DFT results

- rhombohedral InLaS2 (No. 166): SCAN effective mass of electrons 0.29 m₀
- ZnInAlTe4 (I-4): PBEsol effective mass of electrons 0.29 m₀
- tetragonal CuScTe2 (No. 113): HSE06 effective mass of electrons 0.56 m₀
- monoclinic Cr3Rb3TeS5 (No. 8): PBEsol (remark: doubtful) effective mass of electrons 0.49 m₀